First-principles data

According to r2SCAN+rVV10, Rb4BeBr6 in Cm, #8 has an electron mass 11° off the a-axis of 0.37 m0, an electron effective mass along [010] of 0.40 m0 and an electron mass 11° off the ab-plane normal of 0.41 m0.
At the r2SCAN+rVV10 level, HgZn3Se4 in Pmn21, #31 shows a me*[001] of 0.099 m0, an electron effective mass along the a axis of 0.11 m0 and an electron effective mass along [010] of 0.12 m0.
At the r2SCAN+U level, NiSe3O9 in Cc shows a me* (9° from [001]) of 3.5 m0, an electron effective mass along [010] of 3.6 m0 and an electron effective mass at 9° from the normal to the bc plane of 12 m0.
According to r2SCAN+rVV10, Cs3LiNp3S8 in R-3m, #166 has an effective mass of electrons in the (001) plane of 31 m0.
According to r2SCAN+rVV10, Cs3Y2ScS6 in C2/m, #12 has an electron mass 3° off the ab-plane normal of 0.63 m0 and a conduction-band effective mass normal to that direction of 0.49 m0.
According to r²SCAN, TlSr2YCu2O7 in Pmm2, #25 has an electron effective mass along the a axis of 0.70 m0, a me*[001] of 0.74 m0 and an electron effective mass along [010] of 47 m0.
According to r2SCAN+rVV10, BiGaTe in Cm, #8 has an electron effective mass along [010] of 0.12 m0, a me*[001] of 0.33 m0 and an effective mass of electrons normal to the (100) plane of 0.53 m0.
According to r²SCAN, AgBi3O2(PO4)2 in P1 has an electron m* at 14° relative to [1−10] of 0.74 m0, an electron m* at 5° relative to [110] of 1.1 m0 and an effective electron mass along c* of 8.9 m0.